Crystal, Case, Functional, Remark, C_Q(¹⁷O) [MHz], η_Q
amorphous In-Ga-O with In:Ga = 2:1, "O atom (bonded to 3 In and 1 Ga; 3.91 Å from the defect) at interstitial H (charge -1; as a hydroxyl; nearest metals In at 2.4 Å, In at 2.6 Å, In at 2.7 Å, In at 2.8 Å and Ga at 3.1 Å)", r2SCAN meta-GGA, "such values missed their lab check; a learned potential made the glass; metals trap two of the electrons, and in HSE06 such forms are almost never as stable as charge +1; the sign means little, as η is near 1", -1.09, 0.99